Calculated properties

With r2SCAN+rVV10, we obtain for one Cr atom on free-standing monolayer 1T-ZrS2 with one S vacancy in the upper face (where it lands from above) a net atomic charge of Cr from Bader analysis of 0.92 e, a Hirshfeld-partitioned spin magnetization on Cr of 3.64 μB, a total spin magnetic moment of 2 μB, a nearest-neighbor Cr–S distance of 2.30 angstrom and a nearest-neighbor Cr–Zr distance of 2.97 angstrom.
With r2SCAN meta-GGA, we obtain for Cr_Ag at the (111) intrinsic stacking fault in Ag (Fm3̄m) a Q_Bader(Cr), site nearest the fault plane of 0.74 e, a shortest interatomic distance from Cr at the site adjacent to the fault plane (closest site) of 2.896 angstrom, a Bader charge of Cr far from the fault of 0.74 e, a nearest-neighbor distance of Cr far from the fault of 2.896 angstrom and a relaxation volume Ω_rel in the bulk-like region distant from the fault of -0.6 Å3.
Calculations on one Cr atom on free-standing monolayer 1H-WS2 with a vacancy of one W and three of its S neighbours (cut from the upper face) (where it lands from above) with r2SCAN+rVV10 yield a net atomic charge of Cr from Bader analysis of 0.96 e, a Hirshfeld-partitioned spin magnetization on Cr of 2.65 μB, a total spin magnetic moment of 2 μB, a nearest-neighbor Cr–S distance of 2.27 angstrom and a nearest-neighbor Cr–W distance of 2.86 angstrom.
With r2SCAN meta-GGA, we obtain for Cr on Mo's site at the stacking fault on (110) in MoSi2 (I4/mmm) (with a shift of 1/4[1-11]) a Q_Bader(Cr), site nearest the fault plane of 0.46 e, a shortest interatomic distance from Cr at the site adjacent to the fault plane (closest site) of 2.521 angstrom, a Bader charge of Cr far from the fault of 0.45 e, a nearest-neighbor distance of Cr far from the fault of 2.555 angstrom and a relaxation volume Ω_rel in the bulk-like region distant from the fault of -4.5 Å3.